Computed values

## 2×1-reconstructed Si(001) with unrebonded SB steps, otherwise H-terminated, reaction AsH2* + H* → AsH* + H2(g) (elimination from an adsorbed fragment; the group's H leaves with the other site's H, and its As atom bonds to that site) at two neighbouring atoms of a step's edge (Si-AsH2 and Si-H), 4.73 nm² cell
r2SCAN+rVV10 results
new As-Si bond length in the product: 2.49 Å